{"formula": "V5W2Ir", "sg": "I4/mmm", "xc": "r2SCAN", "unscreened plasma energy of free electrons [eV]": 5.10, "lowest plasmon [eV]": 14.84, "plasmonic quality −ε1/ε2 at 633 nm": 0.14, "sunlight absorbed by an opaque piece [%]": 35, "daylight through a 10 nm film [%]": 16, "width of hyperbolic range [eV]": 0.00}
{"formula": "SrNi3Zn9", "sg": "C2/m", "xc": "r2SCAN", "unscreened plasma energy of free electrons [eV]": 4.58, "least unscreened plasma energy over polarisations [eV]": 4.16, "lowest plasmon [eV]": 12.39, "plasmonic quality −ε1/ε2 at 633 nm": 0.26, "sunlight absorbed by an opaque piece [%]": 32, "daylight through a 10 nm film [%]": 22}
{"formula": "Ru2HfSb", "sg": "P4/mmm", "xc": "r2SCAN", "unscreened plasma energy of free electrons [eV]": 3.78, "least unscreened plasma energy over polarisations [eV]": 2.74, "lowest plasmon [eV]": 21.74, "sunlight absorbed by an opaque piece [%]": 50, "daylight through a 10 nm film [%]": 21, "width of hyperbolic range [eV]": 0.07}
{"formula": "Ba2Rh2Zn3", "sg": "C2/m", "xc": "r2SCAN", "unscreened plasma energy of free electrons [eV]": 3.30, "least unscreened plasma energy over polarisations [eV]": 2.53, "lowest plasmon [eV]": 9.74, "plasmonic quality −ε1/ε2 at 633 nm": 0.13, "sunlight absorbed by an opaque piece [%]": 42, "daylight through a 10 nm film [%]": 31}
{"formula": "MgTi2Ta", "sg": "P4/mmm", "xc": "r2SCAN", "unscreened plasma energy of free electrons [eV]": 3.08, "least unscreened plasma energy over polarisations [eV]": 2.84, "lowest plasmon [eV]": 14.21, "plasmonic quality −ε1/ε2 at 633 nm": 0.16, "sunlight absorbed by an opaque piece [%]": 42, "daylight through a 10 nm film [%]": 25}
{"formula": "Ba2PtZn7", "sg": "P-4m2", "xc": "r2SCAN", "unscreened plasma energy of free electrons [eV]": 4.39, "least unscreened plasma energy over polarisations [eV]": 3.33, "lowest plasmon [eV]": 10.13, "plasmonic quality −ε1/ε2 at 633 nm": 0.76, "sunlight absorbed by an opaque piece [%]": 31, "daylight through a 10 nm film [%]": 31}
{"formula": "La2Ir3CuGe4", "sg": "P-4m2", "xc": "r2SCAN", "unscreened plasma energy of free electrons [eV]": 3.87, "least unscreened plasma energy over polarisations [eV]": 1.93, "lowest plasmon [eV]": 15.69, "plasmonic quality −ε1/ε2 at 633 nm": 0.33, "sunlight absorbed by an opaque piece [%]": 41, "daylight through a 10 nm film [%]": 38}
{"formula": "TiMo2AlC2", "sg": "P63/mmc", "xc": "r2SCAN", "unscreened plasma energy of free electrons [eV]": 3.36, "least unscreened plasma energy over polarisations [eV]": 2.42, "lowest plasmon [eV]": 23.73, "sunlight absorbed by an opaque piece [%]": 48, "daylight through a 10 nm film [%]": 28, "width of hyperbolic range [eV]": 0.00}
{"formula": "La2Ru4Ge3P", "sg": "P4mm", "xc": "r2SCAN", "unscreened plasma energy of free electrons [eV]": 3.70, "least unscreened plasma energy over polarisations [eV]": 3.11, "lowest plasmon [eV]": 15.60, "sunlight absorbed by an opaque piece [%]": 51, "daylight through a 10 nm film [%]": 28, "width of hyperbolic range [eV]": 0.00}
{"formula": "Hf6RuAl2", "sg": "P-62m", "xc": "r2SCAN", "unscreened plasma energy of free electrons [eV]": 3.48, "least unscreened plasma energy over polarisations [eV]": 2.20, "lowest plasmon [eV]": 16.84, "sunlight absorbed by an opaque piece [%]": 44, "daylight through a 10 nm film [%]": 25, "width of hyperbolic range [eV]": 0.00}
{"formula": "LaNi2SnSb", "sg": "P4/nmm", "xc": "r2SCAN", "unscreened plasma energy of free electrons [eV]": 4.38, "least unscreened plasma energy over polarisations [eV]": 3.93, "lowest plasmon [eV]": 14.61, "sunlight absorbed by an opaque piece [%]": 48, "daylight through a 10 nm film [%]": 34, "width of hyperbolic range [eV]": 0.00}
{"formula": "HfTiMnFe", "sg": "F-43m", "xc": "r2SCAN", "unscreened plasma energy of free electrons [eV]": 5.72, "lowest plasmon [eV]": 15.38, "sunlight absorbed by an opaque piece [%]": 43, "daylight through a 10 nm film [%]": 30, "mean interband ε2 from 800 to 2500 nm": 19}
{"formula": "YNiIn6", "sg": "P4/mmm", "xc": "r2SCAN", "unscreened plasma energy of free electrons [eV]": 4.54, "lowest plasmon [eV]": 12.12, "plasmonic quality −ε1/ε2 at 633 nm": 0.10, "sunlight absorbed by an opaque piece [%]": 34, "daylight through a 10 nm film [%]": 14, "width of hyperbolic range [eV]": 0.00}
{"formula": "GdMnGe", "sg": "Pnma", "xc": "r2SCAN", "unscreened plasma energy of free electrons [eV]": 0.97, "least unscreened plasma energy over polarisations [eV]": 0.50, "lowest plasmon [eV]": 15.03, "sunlight absorbed by an opaque piece [%]": 51, "daylight through a 10 nm film [%]": 26, "width of hyperbolic range [eV]": 0.00}
{"formula": "Ba8Cu3In4N5", "sg": "Immm", "xc": "r2SCAN+rVV10", "unscreened plasma energy of free electrons [eV]": 2.25, "least unscreened plasma energy over polarisations [eV]": 0.63, "lowest plasmon [eV]": 8.82, "sunlight absorbed by an opaque piece [%]": 59, "daylight through a 10 nm film [%]": 36, "width of hyperbolic range [eV]": 0.59}
{"formula": "Nb12AlSn3", "sg": "Pmmm", "xc": "r2SCAN", "unscreened plasma energy of free electrons [eV]": 2.99, "least unscreened plasma energy over polarisations [eV]": 2.91, "lowest plasmon [eV]": 18.94, "sunlight absorbed by an opaque piece [%]": 39, "daylight through a 10 nm film [%]": 19, "width of hyperbolic range [eV]": 0.00}